First-principles data

compound  symmetry  system  functional  remark  static εr  measured
Li2GeF6  P-31m  fixed Li2SnF6 cell  GGA-PBEsol  doubtful: two programs disagree under PBEsol  13  -
Ruddlesden-Popper Ba2ZrO4  -  -1.5% equibiaxial strain in (001)  r²SCAN  -  29  -
Ga2STe2  Imm2  P = 4 GPa  r²SCAN  -  12  -
SrPtWO6  P312  -  GGA-PBEsol  -  14  -
InAl2P2As  Imm2  -  GGA-PBEsol  doubtful  12  -
ordered Cs2Te0.5Se0.5  P4/mmm  -  GGA-PBEsol  -  7  -
ordered In0.5Ga0.5S  C2  -  GGA-PBEsol  -  23  -
ZnHfF6  R-3  fixed ZnTiF6 cell  r²SCAN+D3(BJ)  -  8  -
Ba3GeS5  P-43m  -  GGA-PBEsol  -  10  -
wurtzite CdS  -  uniaxial strain ε = -2% along [0001]  r²SCAN+D3(BJ)-ATM  -  9  unstrained CdS (wurtzite, P63mc): static permittivity = 8.7 (298 K, clamped)
ZnAl2GeO6  R3  -  r²SCAN  -  12  -
RbK2Cu3P2  R-3m  -  r²SCAN  -  10  -
Sc2Al2GeO8  C2/m  -  GGA-PBEsol  -  13  -
Ba3Cd3SbAs2H3  R3  -  GGA-PBEsol  doubtful  19  -
ZnSiO3 ilmenite  -  -  GGA-PBEsol  -  13  -
La4Se3SF4  Fmm2  -  r²SCAN  -  18  -
SrScAgTe3  Cmcm  -  r²SCAN  doubtful  24  -
Ca3GeN3  R-3  -  GGA-PBEsol  doubtful  15  -
CaHfN2  I-42d  -  r²SCAN  -  11  -
Cs2CaMgF6  Fm-3m  -  r²SCAN+D3(BJ)  -  7  -
CaInAsO  P6_3mc  -  GGA-PBEsol  doubtful  17  -
MgGa4P4S  R3m  -  r²SCAN  -  11  -
Zn5S3SeTe  Imm2  -  r²SCAN  -  9  -
M-YTaO4  C2/c  -  GGA-PBEsol  -  19  -